First-principles data

tetragonal AgCu<sub>2</sub> (No. 139), (110) facet, 7.7 Å film; r²SCAN; workfunction 4.37 eV
rhombohedral Sb<sub>10</sub>Se<sub>3</sub> (No. 166), point defect v<sub>Se</sub>[0] (3-fold site), 52-atom cell, Sb-rich; r²SCAN+D3(BJ); formation enthalpy 1.51 eV
tetragonal Sc<sub>6</sub>GaN<sub>7</sub> (No. 139), point defect P<sub>N</sub> (site 3 of 4), 7.14% P; r²SCAN; a-axis lattice constant 3.248 Å; cell parameter along the c axis 31.28 Å; average distance from the dopant site to its 6 nearest neighbors 2.362 Å; relative change in volume per atom 5.760 %
tetragonal SrCaTi<sub>2</sub>O<sub>6</sub> (No. 121), (100) facet, 5.4 Å film; r²SCAN; mean NN distance 1.955 Å; height difference between the highest and lowest nuclei in the film 4.573 Å; shortest interatomic contact 1.773 Å
tetragonal ScMnRh<sub>2</sub> (No. 123), point defect Ag<sub>Rh</sub>, 1 in 16; GGA-PBEsol; substitution energy E<sub>sub</sub> 1.25 eV
hexagonal AuInSn (No. 186), point defect v<sub>Sn</sub>[0], 24-atom cell, from the pure elements; TM (remark: doubtful: it includes the strain energy of another functional's geometry); formation enthalpy 1.38 eV
PdSeO3, sheet; MS1; EA 4.06 eV
Ti3InN (Cmmm), neutral N interstitial, 30-atom cell; vdW-DF-C09; density of states within about 0.4 eV of the Fermi energy 0.662 states/eV per atom